We ran PET-OMat-S (machine-learned potential) on TaTi3Ge2Si6 [C2] and found that its atomic volume is 15 Å3/atom.
When C2MoSi [P63mc] is calculated with RPBE (remark: doubtful: it includes the strain energy of another functional's geometry), the ΔHf is 0.3 eV per atom.